Calculated properties

tetragonal perovskite BaTiO₃, substitutional Ca impurity at the Ba site
functional: r²SCAN
remark: the perfect host is probably unstable at 0 K
Bader charge of the Ca atom in charge state +2: 1.64 e
Bader charge of the Ca atom in charge state 0: 1.64 e